Si, (In(Si) + V(Si)) complex, charge -2, spin 1/2, about C2h symmetry, nucleus: Si with 3 Si at 2.34 to 2.38 Å and 1 In at 2.81 Å, 3.76 Å from the atom with the most spin, mean of 2 alike
functional: HSE06
remark: rough, as it's sensitive to the k-mesh; the isotropic part lacks core polarization
isotropic hyperfine interaction with the ²⁹Si nucleus: 34.4 MHz
b(²⁹Si) (A∥ = a + 2b): 1.05 MHz